formula; symmetry; case; theory; remark; result
Be3Te4Zn; P-43m; substitutional Sb on the Te site (Sb_Te), 1/32 substitution; HSE06; doubtful: the cell isn't fully relaxed; "theoretical maximum bandgap in the neighbourhood of the Fermi energy 2.314 eV; theoretical HOMO-LUMO energy gap ΔEHL 0.000 eV"
lithium permanganate; Cmcm; substitutional Mg on the Li site (Mg_Li), 1/8 substitution; PBEsol; -; energy of substitution -1.95 eV
Al2B4N5P; P1; substitutional S on the N site (S_N) (site 2 of 3), 1/15 substitution; CAM-B3LYP; doubtful: the run may have ended in a false, metastable or unconverged electronic or spin state; "theoretical maximum bandgap in the neighbourhood of the Fermi energy 2.552 eV; theoretical HOMO-LUMO energy gap ΔEHL 0.000 eV; total spin magnetic moment of the cell 1 μ_B; largest single-site spin moment (m_max) 0.207 μ_B"
FMg2N; I4_1/amd; (001) facet, 5.0 Å thick film; HSE12s; -; electron affinity χ 1.91 eV
Ba3Sr4; I4/mmm; (101) facet, 14.2 Å thick film; vdW-DF3-opt1; -; average DOS within approximately ±0.2 eV of the Fermi level 1.523 states/eV per atom
Pd9SnPb2; P-3m1; -; MACE-MPA-0 (machine-learned potential); -; "vt (polycrystal) 2.043 km/s; elastic Debye temperature θD 264.5 K"
BaPdGa6; P4/mmm; Li substituting for Pd, 1 in 4; r2SCAN; -; average DOS within approximately ±0.4 eV of the Fermi level 0.293 states/eV per atom
Ag2Au5Zn5; C2/m; substitutional Co on the Au site (Co_Au) (next to 4 Ag, 2 Au and 6 Zn), 1/15 substitution; r2SCAN; doubtful; average DOS within approximately ±0.4 eV of the Fermi level 0.278 states/eV per atom
Sc4Sb3Te; Cmmm; neutral B interstitial, 32-atom cell, from the pure elements; TM; doubtful: it includes the strain energy of another functional's geometry; defect formation enthalpy ΔHf 2.20 eV
Ag6BaIn6; C2/m; -; HSE06; -; average DOS within approximately ±0.4 eV of the Fermi level 0.270 states/eV per atom
Pt2SSe2Te; P21; sheet, 2 layers; r²SCAN+rVV10; -; harmonic mean of the directional hole effective masses 0.883 m_e
C5HfTi4; I4/m; neutral Hf-site vacancy (V_Hf), pure-element reservoirs, 40-atom supercell; PBEsol; -; defect formation enthalpy ΔHf 9.15 eV